Within r2SCAN molecular dynamics, the recoil ejection of Cl from the surface of GaN(0001) with three Cl for every four top Ga atoms (primary knock-on atom Cl, 0.24 Å deeper than the outermost atom, 2 Cl–Ga bonds to the slab, directed along the normal toward vacuum, 1.05 nm² cell, 0 K) (remark: not checked against measurements) is found to have an outward kinetic energy left to the Cl once it has escaped (estimated after a recoil of 4.939 eV) of 0.29 eV and an outward kinetic energy left to the Cl once it has escaped (estimated after a recoil of 6.403 eV) of 1.76 eV.